Crystal; Space group; Case; Functional; Result; measured
rhombohedral Li2ZrWO6; R3; -; DD-r2SCANH with spin-orbit coupling; DD-r2SCANH minimum direct gap minus fundamental gap 0.07 eV; -
tetragonal ZrRh2Au; P4/mmm; start: PBEsol; G₀W₀@PBEsol; "electron lifetime at 2 eV (G0W0 on PBEsol) 12.8 fs; electron inelastic mean free path at 2 eV (G0W0 on top of PBEsol) 2.9 nm; PBEsol+G0W0 quasiparticle lifetime of holes 2 eV below the Fermi level 4.4 fs; hot-hole inelastic scattering length at 2 eV by G0W0 starting from PBEsol 1.3 nm; electron inelastic mean free path at 5 eV (G0W0 on top of PBEsol) 1.4 nm"; -
N2O; Pnma; (230) surface; r2SCAN+rVV10; surface energy per unit area 0.11 J/m2; -
tetragonal BeSiSb2; I-42d; -; DFT (r2SCAN); volume 24.6 Å^3/atom; -
(10-10)-oriented C40 tantalum disilicide surface; -; -; r2SCAN+rVV10; vacuum work function 4.09 eV; TaSi2 (P6222): work function = 4.71 eV (298 K)
hexagonal Sb3OS3; P6_3/m; -; r2SCAN+rVV10; heat of formation -0.41 eV/atom; -
(112)-oriented orthorhombic CaNiIn4 surface; Cmcm; spin-restricted; r2SCAN+rVV10; vacuum work function 3.99 eV; -
BeRh2O4; Pnma; -; hybrid DFT (HSE06); calculated Eg^dir 2.90 eV; -
orthorhombic AsPO5; P2_12_12_1; -; DFT (r2SCAN); "lattice thermal conductivity along the a axis at 300 K from the Boltzmann transport equation with r2SCAN 16.05 W/(m K); b-axis κl at T = 300 K obtained by solving the BTE with the r²SCAN functional 5.48 W/(m K); lattice thermal conductivity along the c axis at 300 K (BTE, r2SCAN) 7.59 W/(m K); MFP below which phonons contribute 50% of κ_lat at 300 K (r²SCAN, BTE) 41.7 nm; isotope-pure κph at T = 300 K, averaged over directions (BTE, r2SCAN) 9.75 W/(m K); four-phonon scattering rate of heat-carrying phonons normalized to their total rate at 300 K (Boltzmann equation, r2SCAN functional) 10.0 %"; -
monoclinic SrZnB2O5; C2; -; PBE0, of the electrons alone, at long wavelengths; "birefringence 0.112; refractive index 1.654"; -
Na3Ga3Te2O12; Ia-3d; (110) surface; DFT (r2SCAN); IP 4.41 eV; -
ABW-type CsAlSiO4; -; -; hybrid DFT (HSE06); heat of formation -2.90 eV/atom; -
tetragonal AgIn5Se8; P-42m; -; r2SCAN with independent particles and HSE06's gap, at long wavelengths; "long-wavelength birefringence in the independent-particle approximation 0.034; zero-frequency IPA refractive index n(0) 2.66"; -
hexagonal CaAg2Zn3; P6/mmm; -; DFT (r2SCAN); resistivity ρ at 300 K 12.6 μΩ·cm; -
hexagonal Mg2TaAlB8; P6/mmm; -; Eliashberg theory (on r2SCAN's linear response, with PBEsol's spin-orbit correction); "Sommerfeld constant from r2SCAN with any spin-orbit coupling correction included 6.77 mJ/(mol K²); anisotropic Eliashberg Tc (r2SCAN, with any spin-orbit correction) 1.7 K; λep 0.42; r2SCAN-based isotropic Migdal–Eliashberg critical temperature corrected for spin-orbit interaction where applicable 0.9 K; clean-limit λL (r2SCAN, SOC-corrected where applicable) 47 nm; r2SCAN superconducting coherence length in the clean limit, including any spin-orbit correction 747 nm"; -
orthorhombic Cu2SiS3; Cmc2_1; -; DFT (r2SCAN); heat of formation -0.55 eV/atom; -
triclinic Sr3Bi2V3O14; P-1; -; r2SCAN, with independent particles; "film extinction coefficient at 365 nm 0.08; film refractive index at 365 nm 2.42"; -
monoclinic Gd3SbO3; C2/m; temperature: 300; DFT-PBEsol; "PBEsol-BTE ratio of four-phonon to total scattering for heat-transporting modes at T = 300 K 8.9 %; Λ50 (PBEsol phonon BTE, 300 K) 27.1 nm"; -
cubic Ag4(SO4)Te; P2_13; -; DFT (r2SCAN); optical dielectric constant calculated with r2SCAN 6.35; -
tetragonal Li2GaAlS4; I-4; -; hybrid DFT (HSE06); calculated bandgap 4.59 eV; -
testibiopalladite (PdSbTe); -; spin-orbit: if heavy; the bands' velocities (r2SCAN, with PBEsol's spin-orbit correction); plasma frequency ωp (r²SCAN, with any spin-orbit correction) 3.59 eV; -
monoclinic CuAlTeSe; Cc; -; HSEsol; volume 23.9 Å^3/atom; -
β-Ca3Al2N4; -; -; G₀W₀@r2SCAN; calculated minimum direct gap minus fundamental gap from G0W0, excluding exciton binding 0.00 eV; -
monoclinic zinc diazide; P2_1/c; -; HSE06+D3; "calculated Eg^dir 5.38 eV; density ρ 2.56 g/cm3; energy relative to the most stable decomposition products 487 meV atom⁻¹"; -